{"formula": "Si-terminated C54-TiSi2(111) surface with one Si atom at 4.4 Å depth replaced by Mg", "case": "unit cell with a < b < c", "xc": "rev-vdW-DF2", "remark": "the clean surface is partly reconstructed", "height of Mg above the clean surface's top atoms [Å]": -4.33, "displacement of Mg from the lattice site [Å]": 0.06, "distance from Mg to the nearest Si [Å]": 2.54, "distance from Mg to the nearest Ti [Å]": 2.66, "Bader charge of Mg [e]": 1.43, "largest displacement of a host atom [Å]": 0.17}
{"formula": "an O vacancy in amorphous In-Ga-Zn oxide (In:Ga:Zn = 1:4:1)", "case": "174-atom sample no. 4", "xc": "DD-PBE0 + transition-state theory with r²SCAN prefactors", "remark": "a learned potential made the glass; not checked against measurements", "activation energy of the defect's diffusivity (charge +2, 100 to 400 °C) [eV]": 1.10, "log10 of the diffusivity's Arrhenius prefactor in cm²/s (charge +2, 100 to 400 °C)": -1.2}
{"formula": "amorphous Si3N4 with 4.3 NH2 and 4.3 NH per nm²", "case": "reaction [C5HF6O2]* + RuO4 → [C5HF6O2]O2RuO2* at a full inhibitor layer of hexafluoroacetylacetone (enol) (bound by Hhfac + NH2* → C5HO2F6* + NH3; 1.7 per nm²), less one molecule per cell,, 1.16 nm² cell, gas at 10 Pa", "xc": "transition-state theory on optB88-vdW//r²SCAN+rVV10", "remark": "not checked against measurements; its edge-sharing tetrahedra may be unusually reactive; one patch of a glass that a learned potential made; the product can fall back, so it assumes a further step that takes 1 s; the slab has a lower form; with estimated vibrations", "log10 of the net rate per site in s⁻¹, ignoring competing reactions (150 °C)": 0.5, "log10 of the net rate per site in s⁻¹, ignoring competing reactions (250 °C)": -1.7, "log10 of the net rate per site in s⁻¹, ignoring competing reactions (350 °C)": -3.5}
{"formula": "bixbyite In2O3", "sg": "Ia-3, #206", "case": "O self-interstitial (O_i), charge +1, spin 1/2, about C1 symmetry, nucleus: In with 6 O at 2.16 to 2.23 Å, 4.69 Å from the atom with the most spin", "xc": "DD-PBE0 on HSE06 geometries", "quadrupole coupling eQVzz/h of ¹¹⁵In [MHz]": 149, "net spin on the atom (in its Voronoi cell) [electrons]": 0.000}